Computed values

Co2Si (I4/mcm) was studied in r²SCAN, where its B<sub>0</sub> equals 208 GPa. Within r²SCAN, BaAlO<sub>4</sub> (P1) is found to have an average volume per atom of 15.8 Å³ per atom. Within r²SCAN with spin-orbit coupling, self-consistent, Ta<sub>2</sub>Fe<sub>6</sub>C (I4/mmm) is found to have a MCA constant K from self-consistent r2SCAN calculations of -8.06 MJ/m³ and a MCA energy per magnetic atom calculated self-consistently with r²SCAN of -0.948 meV. Cr2Au2C (P-3m1) was studied in r²SCAN, where its shear modulus G equals 47 GPa and its modulus of elasticity equals 128 GPa. Within r²SCAN, Ti<sub>2</sub>AuGa (P4<sub>2</sub>/mmc) is found to have a density of 9.34 g/cm³, a ΔE vs. competing phases of 136 meV/atom, a cohesive energy per atom of 4.27 eV/atom and a DOS at the Fermi level of 0.90 per eV per atom. Within r²SCAN+rVV10, Cs<sub>8</sub>O(N<sub>3</sub>)<sub>3</sub>(SeO<sub>4</sub>)F (10-1) (P1) (remark: perhaps lowered by a distortion) is found to have a surface energy of 0.25 J m-2. RuSiO4 (P21) was studied in r²SCAN, where its average volume per atom equals 11.2 Å³ per atom. Within r²SCAN+U, Hf<sub>2</sub>TiO<sub>5</sub> (P1) is found to have a maximum local magnetic moment of 1.09 μ_B and a volume magnetization μ<sub>0M</sub> of 0.00 T.